DFT results

Cl at the Σ13 (31-40)[0001] symmetric tilt grain boundary in hcp Ru, solute coverage of one atom per 0.83 nm² / DFT-PBEsol (remark: only its sign in r2SCAN was checked against measurements) / solute-induced change in the work of separation per solute atom in the Rice-Wang model, solute staying where cleavage leaves it (negative = embrittling): -3.13 eV
Rh at the Σ3 (112)[1-10] symmetric tilt grain boundary in bcc Mo, one solute atom per 0.73 nm² / DFT-PBEsol (remark: only its sign in r2SCAN was checked against measurements) / ΔW_sep per solute atom (Rice-Wang), solute at the most stable site of either fracture surface, negative for embrittlement: -0.47 eV
Ge in the symmetric tilt Σ3(112)/[1-10] GB of fcc Cu, solute coverage of one atom per 0.63 nm² / DFT-PBEsol (remark: only its sign in r2SCAN was checked against measurements) / ΔW_sep per solute atom (Rice-Wang), solute at the most stable site of either fracture surface, negative for embrittlement: -0.73 eV
Ga at the Σ11 (113)[1-10] symmetric tilt grain boundary in fcc Al, one solute atom per 0.93 nm² / DFT-r2SCAN (remark: only its sign was checked against measurements) / ΔW_sep per solute atom (Rice-Wang), solute at the most stable site of either fracture surface, negative for embrittlement: -0.32 eV / ΔW_sep (solute at its lowest-energy fracture-surface site): -0.06 J m-2